First-principles data

Within r²SCAN, Sc3ZrP4 [Cmmm] is found to have an occupation n_3d per Sc atom of 1.8, an occupation n_4d per Zr atom of 2.9, an occupation n_3p per P atom of 4.0 and a centroid of the occupied P 3p PDOS (E_F = 0) of -3.32 eV.
Tl2AgICl4 [P2/m] was studied in r2SCAN+rVV10, where its occupation n_6s per Tl atom equals 2.0, its DOS-weighted average of E − E_VBM over occupied Tl 6s states equals -3.61 eV, its occupation n_6p per Tl atom equals 0.8, its occupation n_4d per Ag atom equals 9.8, its DOS-weighted average of E − E_VBM over occupied Ag 4d states equals -2.24 eV and its occupation n_5p per I atom equals 4.6.